Calculated properties

Compound; Symmetry; System; Functional; Remark; Result
amorphous InGaZnO4 (a-InGaZnO4); -; "O atom (bonded to 1 Ga and 2 Zn; 2.74 Å from the defect) at an O vacancy holding one H (charge -1; as H on metal; the missing O was bonded to 1 In, 1 Ga and 1 Zn; nearest metals Ga at 1.8 Å, Zn at 2.1 Å, In at 2.6 Å, Zn at 2.7 Å and Zn at 3.3 Å)"; r2SCAN; "not checked against measurements; a learned potential made the glass; it may ionize in a larger cell; metals trap two of the electrons, and in HSE06 such forms are almost never as stable as charge +1; includes a lasting rearrangement of the glass; without the cell's charged background, about 0.2 eV higher per unit of positive charge; with the core hole its sign may differ"; "initial-state O 1s binding-energy shift (relative to its element's mean in the defect-free film) 0.06 eV; initial-state O 1s binding-energy shift (relative to the same atom without the defect) 0.05 eV"
wurtzite MgO; -; at zero stress; r²SCAN+rVV10; "not checked against measurements; the wurtzite cell's phonons weren't tested"; energy relative to the rock-salt phase 155.3 meV per formula unit
(101)-oriented α-cristobalite SiO2 with a single-silanol surface concentration of 4.9 × 10¹⁴ cm⁻²; -; "C atom (in C2F3O2; bonded to 3 F and C) of the adsorbed product of the step OH* + CF3COOH → O2CCF3* + H2O, θ = 0.61 nm⁻²"; PBEsol ΔSCF on r²SCAN+rVV10 geometries; "its lab check passed, but had no case like this; the product may have lower forms"; core-level C 1s binding energy (from the vacuum level of the adsorbate-free surface, calibrated to one measured line) 298.23 eV
reaction Ru(acac)2(CO)2* → Ru(acac)(CO)2* + acac* on Ru(0001) precovered with 5.7 NH per nm²; -; 1.59 nm² cell, acac: acetylacetonate; harmonic transition-state theory on RPBE//rev-vdW-DF2; "DFT didn't follow the whole path; may be too fast, as any rise to the separated fragments isn't counted; the reactant is unbound in this method, so this means little"; "log10 of the forward rate constant in s⁻¹ (200 °C) 8.1; log10 of the forward rate constant in s⁻¹ (300 °C) 9.2; log10 of the forward rate constant in s⁻¹ (400 °C) 9.9"
amorphous 1:2:1 indium-gallium-zinc oxide; -; "O atom (bonded to 1 In and 2 Ga; 2.97 Å from the defect) at an O vacancy holding two H (charge +2; as one H on metal and a hydroxyl; the missing O was bonded to 1 In, 2 Ga and 1 Zn; nearest metals Ga at 1.7 Å, Ga at 2.2 Å, In at 2.4 Å, Zn at 2.5 Å and Zn at 3.6 Å)"; r2SCAN; "not checked against measurements; a learned potential made the glass; without the cell's charged background, about 0.2 eV higher per unit of positive charge; with the core hole its sign may differ"; "initial-state O 1s binding-energy shift (relative to its element's mean in the defect-free film) 0.36 eV; initial-state O 1s binding-energy shift (relative to the same atom without the defect) 0.03 eV"
Σ19 (331)[1-10] symmetrical tilt grain boundary in body-centered cubic tantalum; -; -; r2SCAN; not checked against measurements; work of cleaving the perfect crystal on the boundary's planes 5.61 J/m²
the gas-phase dissociative electron attachment e⁻ + SiHBrI → SiHI + Br⁻; -; -; r²SCAN-D4//ωB97X-D3(BJ); not checked against measurements; thermochemical threshold energy at 0 K -0.36 eV
otherwise clean GaN(10-10), strained by +3.0% in its plane; -; reaction CH3* + H* → CH4(g) (recombinative desorption) at two bonded surface atoms (Ga-CH3 and N-H), 1.40 nm² cell; r²SCAN+rVV10; -; "C-H distance at the transition state (a bond that the reaction forms) 1.37 Å; Ga-C distance at the transition state (a bond that the reaction breaks) 2.21 Å; N-H distance at the transition state (a bond that the reaction breaks) 1.46 Å; lower bound on the transition state's imaginary frequency 1483 cm-1"
NHN adsorbed on Rh(211); -; -; RPBE//rev-vdW-DF2; the same calculation in rev-vdW-DF2 missed its lab check; formation energy (against NH3(g) and H2(g)) 1.86 eV
one Cu interstitial in phosphorus-doped silica glass with one P per eight Si; -; charge state q = 0, arithmetic mean over cells; DD-PBE0 on r²SCAN geometries; "not checked against measurements; the glass is a bond-switching model; an electronic state is unsure"; barrier to migrate 10 Å from its lowest site 1.25 eV
bare Cu(111); -; "reaction HfCl4 → HfCl3* + Cl* at a full inhibitor layer of CF3COOH (bound by CF3COOH → C2O2F3* + ½ H2; 6.1 per nm²), less one molecule per cell,, 1.48 nm² cell"; r²SCAN+rVV10; "not checked against measurements; the inhibitors move aside, over an unknown barrier"; reaction energy (from the separated reactants to the adsorbed products) -1.55 eV
cassiterite (O2Sn); -; N atom occupying an O lattice site (NO), charge +3, spin 1, about C1 symmetry, nucleus: Sn with 6 O at 1.96 to 2.30 Å, 3.15 Å from the atom with the most spin; DD-PBE0 on HSE06 geometries; this charge is never the stable one; net spin on the atom (in its Voronoi cell) 0.008 electrons
Pd2Si; P-62m, No. 189; off-stoichiometric, +0.2 at.% Si; r²SCAN + dilute-defect thermodynamics; "this method missed its lab check on diffusion in compounds; a lower path may exist; may depend on the cell's size; the crystal distorts easily, so it may depend on the cell"; effective activation energy at 300 °C of diffusion by the divacancy, formation plus migration (along c) 2.92 eV
hydroxylated monoclinic HfO2(-111), with 2.3 terminal OH and 2.3 bridging OH per nm²; -; "C atom (in C4H12HfN2; bonded to 3 H and N; one of 4 alike) of the adsorbed product of the step O-H* + O-Hf(NMe2)3* → (O)2Hf(NMe2)2* + HNMe2 (earlier: Hf(NMe2)4 binds at O-H and loses NMe2 as HNMe2), coverage 0.76 per nm²"; r²SCAN on r²SCAN+rVV10 geometries; the product may have lower forms; "Bader charge of C (ground state) 0.36 e; Bader charge of C (with the core hole, counting its charge) -0.74 e; adsorbate's gain of Bader electrons with the core hole (which overstates the charge transfer) 0.15; range of the initial-state C 1s shifts over the like atoms (highest less lowest) 0.50 eV"
amorphous In-Ga-Zn oxide (In:Ga:Zn = 3:1:1); -; "O atom (bonded to 2 In and 1 Ga; 2.52 Å from the defect) at an O vacancy holding one H (charge -1; as H on metal; the missing O was bonded to 2 In and 1 Zn; nearest metals Ga at 1.1 Å, Zn at 1.8 Å, Zn at 2.0 Å, In at 3.3 Å and Zn at 3.4 Å)"; r2SCAN; "not checked against measurements; a learned potential made the glass; it may ionize in a larger cell; metals trap two of the electrons, and in HSE06 such forms are almost never as stable as charge +1; without the cell's charged background, about 0.2 eV higher per unit of positive charge; with the core hole its sign may differ"; "initial-state O 1s binding-energy shift (relative to its element's mean in the defect-free film) -0.04 eV; initial-state O 1s binding-energy shift (relative to the same atom without the defect) -0.01 eV"
gaseous SiMe(NH2); -; name: amido(methyl)silicon; binary-encounter-Bethe (BEB) theory on Hartree-Fock orbitals with an ωB97M-V threshold; not checked against measurements; "total electron-impact ionization cross section at 10 eV 0.487 Å²; total electron-impact ionization cross section at 12 eV 1.07 Å²; total electron-impact ionization cross section at 15 eV 2.14 Å²; total electron-impact ionization cross section at 20 eV 4.17 Å²; total electron-impact ionization cross section at 30 eV 6.93 Å²; total electron-impact ionization cross section at 50 eV 8.92 Å²"
bare Si(100) p(2×2) surface with tilted dimers; -; "C atom (bonded to H and 2 C; one of 2 alike) of intact adsorbed benzene, θ = 0.85 nm⁻²"; r²SCAN+rVV10; -; "bond length C-H 1.08 Å; shortest bond length C-C 1.34 Å; longest bond length C-C 1.49 Å; height above the adsorbate-free surface's top heavy atom 2.4 Å"
monoclinic As2Se3; P2_1/c, No. 14; H atom occupying a Se lattice site (HSe), 4e site, 2 × As at avg. 2.41 Å, most favorable growth limit for this defect, Δμ(H) = -0.71 eV, Δμ(Se) = -0.23 eV vs. the elements; r²SCAN+rVV10 with HSE06 band edges; not checked against measurements; "formation energy with Fermi level at valence band top (charge +1) 0.82 eV; formation energy with Fermi level at valence band top (charge 0) 1.67 eV; formation energy with Fermi level at valence band top (charge -1) 2.73 eV; formation energy with Fermi level in mid gap 1.67 eV"
H_O in a-InZnO (In:Zn = 1:3); -; charge: +1, H–Zn bonds: 1.69 Å and 1.79 Å, nearest O to H: 2.84 Å; r2SCAN; "a learned potential made the glass; this method's wavenumbers just missed their lab check"; "highest harmonic wavenumber of H 1256 cm-1; Bader charge of H -0.46 e"
SiF4 + SiH2Cl2 → SiClF3 + SiH2ClF (gas-phase ligand exchange); -; -; PBE0-D3(BJ)//ωB97X-D3(BJ); not checked against measurements; activation enthalpy at 298 K (from separated reactants, singlet path) 148.5 kJ/mol
C-type O3Sc2; -; B atom occupying an O lattice site (BO); HSE06; this charge state isn't settled; "distance from the B atom to its nearest neighbour, O (charge +5) 1.47 Å; displacement of the B atom from the lattice site (charge +5) 2.52 Å; distance from the B atom to its nearest neighbour, O (charge +4) 1.48 Å; displacement of the B atom from the lattice site (charge +4) 2.61 Å; distance from the B atom to its nearest neighbour, O (charge +3) 1.40 Å; displacement of the B atom from the lattice site (charge +3) 2.06 Å"
TiAl; P4/mmm; coherent twin boundary on (111), under 3% tensile strain along the plane's normal, counting the work against that constant stress; RPBE on r²SCAN geometries; not checked against measurements; fault energy 80.5 mJ/m²
stepped 4H-SiC(000-1) surface with bilayer steps, H-terminated except at the reaction site; -; reaction SiH3Cl(g) → SiH3* + Cl* (dissociative adsorption) at two neighbouring atoms of a step's edge (bare Si and bare Si), A = 2.62 nm² per surface cell; r²SCAN+rVV10; "a structure isn't fully relaxed; its electronic state is in doubt"; zero-point correction to the reaction energy (from the separated reactants to the product) 0.06 eV
charge-compensated Gd-doped tetragonal Hf0.5Zr0.5O2 (P42/nmc) with Gd on 6.25% of cation sites and vacancies on 1.56% of O sites; -; ε_xx = ε_yy = -3% referred to the polar phase's (111) plane, this phase's own lowest-energy orientation, one SQS realization, Hf15Zr15Gd2O63; LDA; "not checked against measurements; the tetragonal cell is distorted, and is tetragonal only on average"; mean optical permittivity 5.27
N_O in amorphous In-Ga oxide (In:Ga = 1:1); -; averaged across sites, E_F at the CBM, relative to half the N2 and half the O2 energies; HSE06; "a learned potential made the glass; not checked against measurements, and a related check on crystals missed"; "formation energy (charge +1) 5.30 eV; formation energy (charge -1) 3.83 eV"
the reaction Si3H8* → SiH3SiH2* + SiH3* on Si-terminated ZrSi2(021) (axes c < a < b); -; -; harmonic transition-state theory on RPBE//rev-vdW-DF2; "a pose with a barely broken bond is lower; the saddle is mainly another motion than the bond's breaking; the reactant is unbound in this method, so this means little"; "log10 of the forward rate constant in s⁻¹ (200 °C) 10.0; log10 of the forward rate constant in s⁻¹ (300 °C) 10.3; log10 of the forward rate constant in s⁻¹ (400 °C) 10.5"
F-covered bcc W(110) (7.9 F/nm², random deposition followed by annealing); -; ensemble average over 2 supercells, each 114 Å² in surface area; r2SCAN; -; mean W-F bond length between added atoms and the substrate 2.16 Å
the gas-phase ion-pair formation e⁻ + TaF5(thf) → TaF4(thf)⁺ + F⁻ + e⁻; -; thf: tetrahydrofuran; B2GP-PLYP-D3(BJ)//ωB97X-D3(BJ); not checked against measurements; thermochemical threshold energy at 0 K 8.97 eV
Ag; Fm-3m; As on Ag's site at the intrinsic stacking fault on (111); PBEsol on rescaled r²SCAN geometries (VASP); not checked against measurements; segregation energy (on the site nearest the fault plane, negative if bound) -0.073 eV
oxygen vacancy in amorphous In–Zn–O (In:Zn = 1:2); -; sample-averaged, E_F = CBM, ½O2 reference; HSE06; "a learned potential made the glass; not checked against measurements"; lowest formation energy plus long-range migration barrier (charge +2) 2.84 eV
CH2-bridged OSG (SiCOH) with CH2 at 25% of the bridging sites (modeled as Si32C16O48H32); -; reaction Si-O + HCl → Si-Cl + H-O of one molecule with one Si-O bond, scission of a representative 1.62 Å bond, with 4 O around the attacked silicon and 2 Si subtending 144° at the leaving oxygen; transition-state theory on r²SCAN+rVV10; "not checked against measurements; the glass is a bond-switching model; the attacked bond doesn't fully break; no tunnelling or back reaction"; log10 of the prefactor in s⁻¹ (including the zero-point term, 900 °C) 11.6
T-phase (P42/nmc) ZrO2 (101) film with 5 layers of metal ions and vacuum on both sides; -; indexing cell: 3.6 × 3.6 × 5.2 Å, adsorbate: O (as peroxide), coverage per face: 4 O per 45 Å² cell; PBEsol on r²SCAN+rVV10 geometries; not checked against measurements; "surface energy (mean of both faces, relative to the crystal and free O2 at 0 K) 1.72 J/m2; energy relative to the bulk monoclinic (P21/c) phase and free O2 at 0 K 567.5 meV per cation; energy of the crystal that it was cut from relative to the bulk monoclinic (P21/c) phase 78.7 meV per cation; energy change from the bare film (per O added as a peroxide, taking up O2, negative if favorable) 0.377 eV; magnitude of the difference between its faces' vacuum levels 0.13 eV"